According to DFT (r2SCAN), Cl substituting for C in Hf4TiC2N3 [Immm] (1 in 6) has an energy of substitution of 2.84 eV.

At the optB88-vdW level, selenium substituting for phosphorus in CaZn₂P₂ [P3̄m1] (1 in 12) (remark: doubtful: it includes the strain energy of another functional's geometry) shows an energy of substitution of 0.11 eV.